{"formula": "amorphous TiO2 with 4.1 OH per nm²", "case": "reaction O-[C3H9Si]* + Hf(NMe2)4 → O-Hf(NMe2)3* + [C3H9Si]NMe2 (Hf(NMe2)4 = tetrakis(dimethylamido)hafnium) at a full inhibitor layer of (dimethylamino)trimethylsilane (bound by SiMe3(NMe2) + H* → SiC3H9* + C2H7N; 3.4 per nm²), less one molecule per cell,, 1.46 nm² cell, gas at 10 Pa", "xc": "transition-state theory on HSE06-D3(BJ)//r2SCAN+rVV10", "remark": "not checked against measurements; an unconfirmed saddle; one patch of a glass that a learned potential made; with estimated vibrations", "log10 of the net rate per site in s⁻¹, ignoring competing reactions (150 °C)": -20.7, "log10 of the net rate per site in s⁻¹, ignoring competing reactions (250 °C)": -18.0, "log10 of the net rate per site in s⁻¹, ignoring competing reactions (350 °C)": -16.0}
{"formula": "HfBi2", "sg": "Pnnm", "case": "r2SCAN structure, axes c < a < b", "xc": "r2SCAN+SOC", "remark": "without dispersion, so weakly bound layers or chains may lie too far apart", "mean Fermi velocity [×10⁵ m/s]": 3.15}
{"formula": "MoO2Br2* → MoO2Br* + Br* on O-precovered, Si-terminated tetragonal MoSi2(112) (12.1 O/nm²)", "case": "supercell area of 1.24 nm²", "xc": "r2SCAN+rVV10//rev-vdW-DF2", "remark": "this method puts whole depositions too far uphill; the surface itself rearranges; the layer rearranges into a higher form than its reference, and a lower one may exist; it may split as it lands; the layer has a lower arrangement that the search missed; may include a further rebuilding of the surface", "reaction energy (each species adsorbed separately) [eV]": 0.52}
{"formula": "the gas-phase dissociation AlH2(OEt) → AlH(OEt) + H", "xc": "ωB97M-V//ωB97X-D3(BJ)", "remark": "not checked against measurements", "bond dissociation energy at 0 K [eV]": 3.65}
{"formula": "methylated a-SiO2 representing SiOCH, with surface densities of 2.8 nm⁻² for Si-CH3 and 1.4 nm⁻² for OH", "case": "reaction O-H* + Ta(NMe2)5 → O-Ta(NMe2)4* + HNMe2 (Ta(NMe2)5 = pentakis(dimethylamido)tantalum), lateral cell area 1.45 nm², under 10 Pa of gas", "xc": "transition-state theory on HSE06-D3(BJ)//r2SCAN+rVV10", "remark": "r2SCAN+rVV10 missed its lab check on sticking probabilities; one patch of a glass that a learned potential made; the slab may have a lower form", "log10 of the reverse rate constant in s⁻¹ (250 °C)": 8.6, "log10 of the reaction probability per collision (250 °C)": 0.0}
{"formula": "4H-SiC(0001), with one H on each top Si atom, after adsorbing 4.1 HCl per nm²", "case": "0.98 nm² supercell", "xc": "r2SCAN+rVV10", "remark": "a rebuilt layer, which a real surface needn't reach; on the hexagonally stacked one of this polytype's two terraces; this method missed its lab check on level shifts", "highest occupied level of the slab's upper half (relative to vacuum) [eV]": -6.82, "lowest unoccupied level of the slab's upper half (relative to vacuum) [eV]": -3.82}
{"formula": "monoclinic HfO2", "case": "H–N complex (H_i–N_O), on O bonded to 3 Hf at 2.08 Å on average, magnetization 1 μB per cell at charge +3 and 0 μB per cell at charge +2, not the lowest-energy form at charge +2", "xc": "r²SCAN", "remark": "one charge is never the lowest (negative U); it has rearranged away from the named sites; the pair isn't bound at some charges; this method missed its lab check", "transition level above valence band (+3/+2) [eV]": 1.15, "transition level below conduction band (+3/+2) [eV]": 3.44}
{"formula": "In-Ga-Zn oxide (amorphous, 4:2:3 metal atomic ratio)", "case": "O atom (bonded to 3 In and 1 Zn; 3.83 Å from the defect) at interstitial H (charge -1; as H on metal; nearest metals Zn at 1.6 Å, In at 2.1 Å, In at 2.9 Å, In at 3.0 Å and In at 3.1 Å)", "xc": "LAK on r2SCAN geometries", "remark": "such values missed their lab check; a learned potential made the glass; usually not the lowest form at this charge", "quadrupole coupling C_Q of ¹⁷O [MHz]": 2.44}
{"formula": "gaseous HNMe2", "case": "name: dimethylamine", "xc": "binary-encounter-Bethe (BEB) theory on Hartree-Fock orbitals with an ωB97M-V threshold", "remark": "not checked against measurements", "total electron-impact ionization cross section at 70 eV [Å²]": 8.22, "total electron-impact ionization cross section at 100 eV [Å²]": 8.07, "total electron-impact ionization cross section at 200 eV [Å²]": 6.45, "total electron-impact ionization cross section at 500 eV [Å²]": 3.80, "total electron-impact ionization cross section at 1000 eV [Å²]": 2.30}
{"formula": "vacancy-compensated P21/c ZrO2 with 6.25 cation% La and 1.56% of the O sites empty (dopants filling adjacent cation layers in sequence, layer normal along c of the polar phase)", "case": "fully relaxed Zr30La2O63 supercell", "xc": "HSE", "mean static permittivity (at fixed strain)": 20.2, "lowest principal static permittivity (at fixed strain)": 17.5, "middle principal static permittivity (at fixed strain)": 20.3, "highest principal static permittivity (at fixed strain)": 22.8}
{"formula": "gaseous [Ir(CO)4]2", "xc": "PBE0-D3(BJ)", "dipole moment [D]": 0.00, "HOMO energy [eV]": -6.61, "calculated HOMO-LUMO gap [eV]": 4.43, "zero-point energy [kJ/mol]": 178.2, "standard entropy at 298 K [J/(mol K)]": 625, "harmonic wavenumber of the strongest infrared band [cm-1]": 2131}
{"formula": "gadolinium and germanium co-doped monoclinic Hf0.5Zr0.5O2 (P21/c) on 6.25% and 3.12% of cation sites respectively, with 1.56% of O sites vacant for charge compensation", "case": "fully relaxed Zr15Hf14Gd2GeO63 supercell, one special quasi-random structure", "xc": "r²SCAN", "remark": "not checked against measurements", "energy relative to the polar Pca21 phase [meV per formula unit]": -41.4}
{"formula": "non-crystalline Al2O3 with 7.2 surface OH groups per square nanometer", "case": "reaction O-H* + Zr(NMe2)4 → O-Zr(NMe2)3* + HNMe2 (Zr(NMe2)4 = tetrakis(dimethylamido)zirconium), surface cell area 1.11 nm²", "xc": "HSE06-D3(BJ)//r2SCAN+rVV10", "remark": "r2SCAN+rVV10 missed its lab check on barriers; crowded by its periodic images; one patch of a glass that a learned potential made; the slab has a lower form", "transition-state energy (relative to the separated reactants) [eV]": -1.94}
{"formula": "Ru-site P at the commensurate RuAl(110)/TaN(0001) heterointerface, with TaN in the WC structure type and Ta-terminated", "case": "substituting on the most compressed Ru site, one solute atom per 1.51 nm², matched at 6:10 surface cells, rotated by 24.7°, TaN strained by 1.6% and -0.5%", "xc": "r²SCAN", "remark": "not checked against measurements; an idealized interface, with no sites tried inside the TaN; a lower, rearranged form isn't counted", "segregation energy from a substitutional site in bulk RuAl (negative if bound) [eV]": 0.17}
{"formula": "Ta at the Mo/SiO2 coincidence phase boundary, (110) plane of Mo against the O-terminated (0001) plane of α-quartz SiO2", "case": "one solute atom per 1.19 nm², with SiO2 strained -0.9% and -4.3% to fit a 17:6 surface-cell match at 4.7° rotation", "xc": "r²SCAN", "remark": "not checked against measurements; an idealized interface, with no sites tried inside the SiO2; the partner has distorted", "segregation energy from a substitutional site in bulk Mo (negative if bound) (most stable site) [eV]": -0.44}
{"formula": "zircon-type HfSiO4", "case": "Si-site vacancy (VSi), charge -2, spin 1, about C2 symmetry, nucleus: Si with 4 O at 1.62 to 1.63 Å, 3.73 Å from the atom with the most spin, mean of 2 alike", "xc": "HSE", "remark": "this charge is never the stable one; the isotropic part lacks core polarization", "principal ²⁹Si hyperfine value (smallest in size) [MHz]": -11.2, "principal ²⁹Si hyperfine value (middle in size) [MHz]": -11.3, "principal ²⁹Si hyperfine value (largest in size) [MHz]": -15.5}
{"formula": "Ti occupying Ni sites at a symmetric tilt boundary in CsCl-type NiAl (Σ = 5, boundary plane (310), tilt axis [001])", "case": "solute coverage of 1.29 nm⁻²", "xc": "LDA", "remark": "the functionals differ on the solute's moment", "magnetic moment of the Ti solute [μB]": 0.00}
{"formula": "β-Si3N4(0001) slab capped with 6.0 OH/nm² and 6.0 NH/nm²", "case": "etch step (*N)2(*NH)SiF + HCl(g) → (*N)2SiClF···*NH2 (HCl adding across the Si-N back bond (to *NH)), cell area 1.50 nm²", "xc": "RPBE//r2SCAN+rVV10", "remark": "r2SCAN+rVV10 missed its lab check on barriers; the surface is metastable, as it has a lower form", "activation barrier (from the adsorbed state) [eV]": 1.38, "transition-state energy (relative to the separated reactants) [eV]": 1.46, "reverse barrier (from an intermediate) [eV]": 0.34, "overall barrier (largest rise from any state to a later one) [eV]": 1.46}
{"formula": "CH3CHC(O)CHCCC adsorbed on Ir(211)", "xc": "optB88-vdW//rev-vdW-DF2", "remark": "the same calculation in rev-vdW-DF2 missed its lab check", "formation energy (against CH4(g), H2O(g) and H2(g)) [eV]": 7.00}
{"formula": "decomposition of adsorbed BH2N(C(CH3)(NCH3))(CH3) to adsorbed N,N'-dimethylacetamidinate and adsorbed BH2 over Rh(111)", "case": "Me-amd: N,N'-dimethylacetamidinate", "xc": "harmonic transition-state theory on r2SCAN+rVV10//rev-vdW-DF2", "remark": "the same calculation in rev-vdW-DF2 missed its lab check on barriers; the slab's lower magnetic state isn't used", "log10 of the forward rate constant in s⁻¹ (200 °C)": 4.5, "log10 of the forward rate constant in s⁻¹ (300 °C)": 6.1, "log10 of the forward rate constant in s⁻¹ (400 °C)": 7.2, "log10 of the backward rate constant in s⁻¹ (300 °C, per site at unit coverages)": 8.1, "log10 of the reaction probability per collision from the gas (300 °C)": 0.0}
{"formula": "HBr adsorbed on N-terminated ε-TaN(10-11)", "xc": "optB88-vdW//rev-vdW-DF2", "remark": "the same calculation in rev-vdW-DF2 missed its lab check", "adsorption energy (negative if bound) [eV]": -0.88}
{"formula": "free-standing (001) slab of polar orthorhombic (Pca21) ZrO2 with 5 cation layers", "case": "polar along c, both faces bare and identified by their as-cleaved polarity", "xc": "r2SCAN+rVV10", "remark": "not checked against measurements; the film left that phase as it relaxed, and what it became depends on the search", "mean cation Bader charge in cation layer 1 (counted from the polarization's positive face) [e]": 2.60, "mean cation Bader charge in cation layer 2 (counted from the polarization's positive face) [e]": 2.67, "mean cation Bader charge in cation layer 3 (counted from the polarization's positive face) [e]": 2.67, "mean cation Bader charge in cation layer 4 (counted from the polarization's positive face) [e]": 2.67, "mean cation Bader charge in cation layer 5 (counted from the polarization's positive face) [e]": 2.57}
{"formula": "gas-phase reaction SnHF⁻ → SnH⁻ + F", "xc": "ωB97M-V//ωB97X-D3(BJ)", "remark": "not checked against measurements", "dissociation energy at 0 K [eV]": 4.96}
{"formula": "free-standing (111) slab of monoclinic (P21/c) Hf0.5Zr0.5O2 with 5 cation layers", "case": "alternating Hf and Zr planes, 1 HF adsorbed per 49 Å² cell on each surface", "xc": "r2SCAN+rVV10", "remark": "not checked against measurements", "surface stress along the cell's 7.29 Å edge (positive if tensile) [N/m]": 4.24, "surface stress perpendicular to the cell's 7.29 Å edge (positive if tensile) [N/m]": 1.20, "magnitude of the shear surface stress along the cell's 7.29 Å edge [N/m]": 0.85}